| Formula | Space group | Theory | Result |
|---|---|---|---|
| Sc₃PTe₂ | #15 | r2SCAN | calculated band gap with spin-orbit coupling 0.00 eV |
| K2TlNpCl6 | P21/c | r2SCAN+rVV10 shifted to the HSE06 gap | onset of direct absorption at 1 per μm 4.47 eV; calculated onset above band gap 0.80 eV; onset of direct absorption at 10 per μm 4.85 eV; direct absorption at 589 nm 0.00 per μm; efficiency of an ideal solar cell 0.5 μm thick by direct absorption 0.1 % |
| C₄H₇K₃O₁₂P₂ | #2 | r2SCAN+rVV10 | nearest neighbours (H–O) 1.02 Å; nearest neighbours (H–C) 1.09 Å; nearest neighbours (C–O) 1.23 Å; nearest neighbours (P–O) 1.49 Å; nearest neighbours (K–O) 2.55 Å |
| Fr₂GaF₅ | #123 | r2SCAN shifted to the HSE06 gap | refractive index at long wavelengths 1.48; electronic permittivity 2.20; refractive index at 589 nm 1.49; birefringence at long wavelengths 0.008; birefringence at 589 nm 0.008; Abbe number 83 |
| In₁₂GaBi₃ | #123 | r2SCAN | interband ε2 (3 eV) 9.3; interband ε2 (5 eV) 1.6 |
| TiRuPtGa | #119 | r2SCAN | absorption of a small sphere in water (400 to 700 nm) 7.7 μm²/μm³; absorption of a small sphere in water (700 to 1350 nm) 4.1 μm²/μm³ |
| Ca₂Pt₄GeSb₃ | #115 | r2SCAN | plasma frequency 4.61 eV; rms Fermi velocity 5.89 ×10⁵ m/s; resistivity times mean free path 14.8 ×10⁻¹⁶ Ω m²; lowest plasma frequency 3.74 eV; highest plasma frequency 4.99 eV; resistivity times mean free path along best axis 12.9 ×10⁻¹⁶ Ω m² |
| La₂Rh₄Bi₃Sb | #115 | r2SCAN | volume 23 Å³/atom |
| Zr₅Ni₄P₄ | #87 | r2SCAN | mean interband ε2 from 800 to 2500 nm 34 |
| Ni₃As₂ | #72 | r2SCAN | interband ε2 (0.5 eV) 58; interband ε2 (0.75 eV) 48; interband ε2 (1 eV) 49; interband ε2 (1.25 eV) 38; interband ε2 (1.5 eV) 33; interband ε2 (2 eV) 23 |
| Ba5Al | P4/mmm | r2SCAN | elastic constant (C11) 21.8 GPa; elastic constant (C12) 6.2 GPa; elastic constant (C13) 6.0 GPa; elastic constant (C33) 21.0 GPa; elastic constant (C44) 7.7 GPa; elastic constant (C66) 6.2 GPa |
| La₄Ni₃Si | #25 | r2SCAN | nearest neighbours (Ni–Ni) 2.38 Å; nearest neighbours (Ni–Si) 2.38 Å; nearest neighbours (La–Ni) 2.68 Å |
| MnPd7P2 | I4/mmm | r2SCAN | magnetisation 0.36 T; spin polarisation at Fermi level 16 % |
| LaCuZn₂Al | #44 | r2SCAN | plasma frequency 4.76 eV; rms Fermi velocity 5.09 ×10⁵ m/s; resistivity times mean free path 12.1 ×10⁻¹⁶ Ω m²; lowest plasma frequency 4.01 eV; highest plasma frequency 5.17 eV; resistivity times mean free path along best axis 10.2 ×10⁻¹⁶ Ω m² |
| RbK₄Cl₅ | #12 | r2SCAN+rVV10 | distance to the next valence band 0.00 eV |
| MoMnFeAl | #216 | r2SCAN | energy of formation -0.1 eV/atom |